First-principles data

optB88-vdW run on trigonal TiNbMo [P3m1, no. 156], (11-20) surface, 4.5 Å thick (remark: doubtful: it includes the strain energy of another functional's geometry) finished: γ_surf = 2.4 J m⁻²
r²SCAN run on tetragonal Zr2TaSi2 [P4/mbm, no. 127], (100) surface, 13.7 Å thick finished: γ_surf = 2.7 J m⁻²
PBEsol run on Ca4In3 [R-3], (10-10) surface, 8.3 Å film finished: γ_surf = 0.7 J m⁻²
PET-MAD-S 1.6 (machine-learned potential) run on cubic AuSb [Fm-3m, no. 225], (110) surface, 10.0 Å thick finished: γ_surf = 0.6 J m⁻²